With r2SCAN meta-GGA, we obtain for the (11-20) face of ordered LiNbSe1.5S0.5 (P3m1) (5.2 Å thin film) (remark: doubtful: the gap is so narrow that the bands may be crossed or inverted) a calculated smallest direct gap of 0.165 eV.

Calculations on Cd4FeOTe3Se (P1) with PBEsol+DMFT yield a largest lasting moment of a d shell in the paramagnet of 3.233 μB and a largest instantaneous moment of a d shell of 3.300 μB.